Calculated properties

Within optB88-vdW//rev-vdW-DF2, O atom adsorbed on Ir(111) at an O precoverage of 5.8 nm⁻² (1.03 nm² of surface per periodic cell) (remark: the same calculation in rev-vdW-DF2 missed its lab check on clean surfaces) is found to have a ΔE_f [H2O(g)/H2(g) reference] of 0.82 eV and a change in adsorption energy relative to the clean surface (positive = weaker binding) of 0.42 eV.

Within HSE06, Al_i in β-MoSi2 (remark: an unsure finite-size correction; a charge may not be stable; a lower state may be missing; the guest may have taken a host atom's site; this method missed its lab check on levels) is found to have a ZPL of the conduction-band-to-defect transition (initial charge state +2) of 0.28 eV, a d_FC (electron capture, initial charge state +2) of 0.07 eV, an E_em (radiative e⁻ capture, initial charge +2) of 0.21 eV and a luminescence band width at 300 K for capture of an electron by the defect with charge +2 of 0.15 eV.

Within r2SCAN, Mg_Si in 3C-SiC (#216) (lowest-energy configuration for each charge state) (remark: not checked against measurements) is found to have a relaxation volume ΔV_rel of the 0 charge state of 7.4 Å3, a minimum dE_f/dε over defect orientations for biaxial tensile strain in the (001) plane, charge state 0 of -169 meV/%, a biaxial strain coefficient of the defect formation energy ((001) plane, tensile positive), highest value over all orientations, charge state 0 of -128 meV/%, a strain sensitivity of the defect formation energy under [110] uniaxial tensile stress, signed minimum over orientations (q = 0) of -119 meV/% and a maximum ∂E_form/∂ε over orientations, uniaxial tension along [110] with lateral relaxation, charge state 0 of -60 meV/%.

Within HSE06+D3(BJ), a Mo vacancy near the interface of h-BN on monolayer MoS2 (3.1 Å into the monolayer MoS2 from interface 2, at a site bonded to 6 S, Fermi level at the VBM of monolayer MoS2, against bcc Mo) (remark: one site in one model; the carrier is trapped on other atoms nearby; not converged with the cell's size; a hybrid's energy for a metal is a doubtful reference; not checked against measurements) is found to have an E_f (q = +1) of 7.83 eV and an E_f (q = -3) of 13.04 eV.

the reaction SiClI2* → SiClI* + I* on Si-terminated TaSi2(10-12) was studied in RPBE//rev-vdW-DF2, where its forward barrier E_a,fwd, referenced to the adsorbed reactant equals 0.11 eV.

cyclo[CCCH2CHCHCCH2CH]* + * → cyclo[CCCH2CHCHCCHCH]* + H* over Rh(111) was studied in optB88-vdW//rev-vdW-DF2 (remark: not checked against measurements), where its reaction energy with each species adsorbed separately equals -0.18 eV.

Within rev-vdW-DF2, the band of the symmetric C-H stretch of CH2 bonded to C and N (the lower in wavenumber of 2 such; one mode per cell) at the reacting site after the step Hf(NEtMe)4 → Hf(NEtMe)3* + NEtMe* on Si(100)-p(2×2) (clean, buckled dimers) (cell covering 1.2 square nanometres) (remark: the product may have lower forms) is found to have a harmonic frequency of 2835 cm⁻¹.

Within DD-r2SCAN, interstitial Ag in beta-Si3N4 (P63/m) (net spin 0 μB at charge -1 and 1 μB at charge -2) (remark: one charge is never the lowest (negative U)) is found to have a double acceptor level (2-/-) above E_v of 6.01 eV and a double acceptor level (2-/-) below E_c of 0.94 eV.

Within r2SCAN, an O atom (bonded to 1 In, 1 Ga and 2 Zn; 2.94 Å from the defect) at an O vacancy holding one H (charge -1; as H on metal; the missing O was bonded to 1 Ga and 2 Zn; nearest metals Zn at 1.6 Å, Ga at 1.7 Å, Zn at 2.1 Å, Zn at 2.8 Å and Zn at 3.7 Å) in amorphous InGaZnO4 with a low mass density of 5.24 g cm⁻³ (remark: not checked against measurements; a learned potential made the glass; it may ionize in a larger cell; metals trap two of the electrons, and in HSE06 such forms are almost never as stable as charge +1; without the cell's charged background, about 0.2 eV higher per unit of positive charge; with the core hole its sign may differ) is found to have an O 1s BE shift (initial state only) vs. mean O BE of the defect-free film of 0.16 eV and an initial-state chemical shift of the O 1s XPS binding energy from the same atom's defect-free value of -0.26 eV.

Within harmonic transition-state theory on rev-vdW-DF2, the reaction cyclo[C(CCH)CCHCHCH]* → cyclo[C(CC)CCHCHCH]* + H* on Al/Co-terminated CoAl(110) (remark: this method missed its lab check on barriers) is found to have a base-10 logarithm of the forward reaction rate constant in s⁻¹ at 200 °C of 3.4, a base-10 logarithm of the forward reaction rate constant in s⁻¹ at 300 °C of 5.2, a base-10 logarithm of the forward reaction rate constant in s⁻¹ at 400 °C of 6.5 and a lg(k_rev/s⁻¹) at 300 °C, site-normalised, unit coverages of 5.3.

TiCp(NH)Cl2 adsorbed on N/Ti-terminated TiN(100) was studied in rev-vdW-DF2 (remark: this method missed its lab check; some starts fell apart, so it may be short-lived), where its reaction energy of formation from solid titanium and the gases CH4, HCl, NH3 and H2 equals -0.04 eV.

Within r2SCAN-D4/SMD//B3LYP-D4 with no outer waters, the aqueous equilibrium [Ce(H2O)9]⁴⁺ + F⁻ ⇌ [CeF(H2O)7]³⁺ + 2 H2O (remark: the same calculation in ωB97M-V/SMD missed its lab check; the method's mean absolute error on like measurements is 8.8 log units) is found to have a log10 of the stability constant at 25 °C of 29.0.

Within r2SCAN, tetragonal P42/nmc HfO2 (polar-phase (101) in-plane lattice, ε_∥ = -1%, this phase in its lowest-energy epitaxial orientation) (remark: not checked against measurements) is found to have a shortest pseudocubic lattice parameter of 4.980 angstrom, a median of the three pseudocubic lattice parameters of 5.076 angstrom and a longest pseudocubic lattice parameter of 5.213 angstrom.

Within r2SCAN+rVV10, perovskite SrTiO3 with 1 Zr for Ti in 4 formula units ((111) film at -2% biaxial strain, space group P1) (remark: not checked against measurements; for one orientation of the dopants) is found to have a strain energy with respect to the stress-free structure of 52.4 meV per formula unit and an average biaxial stress (+ tensile, − compressive) of -6.9 GPa.

Within r2SCAN, interstitial H next to interstitial O in zinc-blende SiGe (F-43m) (an ordered alloy, charge +1, C1 symmetry, local vibrational mode: the 3rd highest of 5 found about its light atoms) (remark: further local modes may be missing) is found to have a fractional contribution of the defect's oxygen atom to the kinetic energy of the mode of 0.72, a mode KE fraction on one Si (1.72 Å from defect O) of 0.24, a fractional contribution of the defect's hydrogen atom to the kinetic energy of the mode of 0.04 and an angular deviation from ⟨111⟩ of the motion of the oxygen atom in the defect of 10 deg.

Within r2SCAN, wurtzite-structure GaN with 33.3% of its cation sites occupied by Y ((0001) layer under equibiaxial strain of -2%, one Ga32Y16N48 special quasi-random cell, domain-wall-free polarity inversion through the h-BN-like layered structure) (remark: the same calculation in r2SCAN+rVV10 missed its lab check; real films switch at far lower fields) is found to have an intrinsic coercive field from the maximum slope of the switching path, forward of 33.1 MV/cm and a backward-switching intrinsic E_c, from the steepest gradient of the energy–polarization path of 35.6 MV/cm.

Within r2SCAN, Ru at the symmetric Σ7 [-111] tilt grain boundary on the (321) plane in bcc Mo (ground-state solute position, one solute per 0.93 nm² of boundary) is found to have a distance from the Ru solute to the nearest Mo atom of 2.48 angstrom, a QTAIM charge of the Ru solute of -0.94 e and a volume of the Voronoi polyhedron around the Ru solute of 15.1 Å3.

Ga_Ge in α-GeSe was studied in DD-RSH-CAM, where its shortest Ga–Se separation, defect charge +1 equals 2.35 angstrom, its Ga displacement from the ideal lattice site, charge state +1 equals 0.90 angstrom, its shortest Ga–Se separation, defect charge 0 equals 2.54 angstrom, its Ga displacement from the ideal lattice site, charge state 0 equals 0.15 angstrom, its shortest Ga–Se separation, defect charge -1 equals 2.69 angstrom and its Ga displacement from the ideal lattice site, charge state -1 equals 0.34 angstrom.

the gas-phase reaction B(OMe)3 + H2O → B(OH)(OMe)2 + MeOH was studied in transition-state theory on ωB97M-V//PBE0-D3(BJ) (remark: not checked against measurements; the barrier from the reactants' complex may be much higher), where its log10 of the effective first-order rate constant in s⁻¹ for 100 Pa of coreactant at 200 °C equals -7.7, its log10 of the effective first-order rate constant in s⁻¹ for 100 Pa of coreactant at 300 °C equals -5.9 and its log10 of the effective first-order rate constant in s⁻¹ for 100 Pa of coreactant at 400 °C equals -4.6.

Within DD-PBE0 on HSE06 geometries, Cu_Hf in HfZrO4 (#7) (polar orthorhombic phase, Hf and Zr in alternate (001) planes, charge 0, spin 3/2, about C1 symmetry, nucleus: Hf with 7 O at 2.01 to 2.36 Å, 4.01 Å from the atom with the most spin) (remark: hardly checked against measurements for such a metal; a lower, rearranged state exists; the isotropic part lacks core polarization) is found to have a Hf-177 isotropic HFCC of -4.00 MHz and an axial part (A∥ − A_iso)/2 of the ¹⁷⁷Hf hyperfine tensor of 0.08 MHz.

Within r2SCAN, an In atom (bonded to 5 O; 3.27 Å from the defect) at interstitial H (charge -1; as a hydroxyl; nearest metals Zn at 2.2 Å, Zn at 2.4 Å, Zn at 2.4 Å, In at 2.6 Å and Zn at 2.7 Å) in amorphous In-Zn oxide (In:Zn = 1:3) (remark: not checked against measurements; a learned potential made the glass; it may ionize in a larger cell; metals trap two of the electrons, and in HSE06 such forms are almost never as stable as charge +1; includes a lasting rearrangement of the glass; without the cell's charged background, about 0.2 eV higher per unit of positive charge; with the core hole its sign may differ) is found to have an In 1s BE shift (initial state only) vs. mean In BE of the defect-free film of 0.11 eV and an initial-state chemical shift of the In 1s XPS binding energy from the same atom's defect-free value of -0.07 eV.

Within r2SCAN+rVV10, C2H4 on clean Ge(100)-p(2×2) with buckled dimers (not dissociated, surface concentration 0.78E14 cm-2) (remark: this method missed its lab check) is found to have an electronic adsorption energy ΔE_ads, exothermic negative of -1.44 eV.

Within r2SCAN, a freestanding [10-10]-oriented nanowire, 0.94 nm in diameter, of Ru (#194) (24 atoms per unit cell) is found to have a broken-bond fraction of the ideal bulk-truncated structure (bulk bonds ≤ 3.17 Å) of 27 % and a proportion of under-coordinated atoms in the unrelaxed, as-cut geometry of 75 %.

The inversion domain boundary of the type IDB* on (10-10) in InN (P63mc) (under 3% compressive strain along the plane's normal, counting the work against that constant stress, repeated every 30 Å) was studied in r2SCAN (remark: not checked against measurements; a shift away from the gap comes only from the repetition), where its theoretical decrease in band gap equals -0.017 eV, its valence band edge shift with respect to the perfect crystal equals 0.000 eV and its CBM shift relative to the perfect crystal equals 0.018 eV.